Crystal  Space group  System  Theory  Result
4H-SiC  P63mc, No. 186  antisite Si on the C sublattice neighboring vanadium incorporated on the Si sublattice, 4H polytype, charge +2, spin 1/2, on the hexagonal site of C and the hexagonal site of Si, about Cs symmetry, nucleus: C with 4 Si at 1.86 to 1.89 Å, 4.03 Å from the atom with the most spin  DFT-HSE06  carbon-13 contact hyperfine coupling 5.01 MHz; ¹³C anisotropic hyperfine parameter b (A∥ = a + 2b) 0.91 MHz; local spin population from Voronoi analysis 0.007 electrons; l = 0 projected spin population in the atom's PAW sphere 0.001 electrons; p-orbital spin population in the atom's PAW sphere 0.004 electrons
C  Fd-3m  W on C's site, charge -1, spin 1/2, about D2d symmetry, nucleus: C with 4 C at 1.54 to 1.56 Å, 2.96 Å from the atom with the most spin, mean of 4 alike  PBEsol on HSE06 geometries  carbon-13 contact hyperfine coupling 3.37 MHz; ¹³C anisotropic hyperfine parameter b (A∥ = a + 2b) 0.69 MHz; local spin population from Voronoi analysis 0.006 electrons